Simulation summary

formula & case & method & remark & Bader atomic charge of Hf [e] & overall QTAIM (Bader) charge of the ligands [e] & distance the Hf atom is displaced outwards [Å] & shortest Hf–surface bond length [Å] & number of bonds anchoring the hafnium atom to the surface that remain \\
\hline
clean surface of amorphous HfO2 & top Hf atom (originally bonded to 5 O) carrying 1 hfac (the surface has 1 H on its O atoms), 1.19 nm² slab cell & r²SCAN+rVV10 & one patch of a glass that a learned potential made & 2.74 & -0.77 & 0.11 & 2.04 & 5 \\